DFT results

Compound	Symmetry	Functional	Relative energy vs. the Fm-3m polymorph [meV atom⁻¹]
PtNiAl2	I-4m2	SevenNet-0 (machine-learned potential)	62.81